Computed values

Q: What does PET-OMAD-S (machine-learned potential) give for Pd4SeS7 (R3, rhombohedral) (remark: doubtful: the cell and its end members may not have kept one structure)?
A: The enthalpy of mixing ΔH_mix from the Pa-3 end members PdSe2 and PdS2 is 8.141 meV atom⁻¹.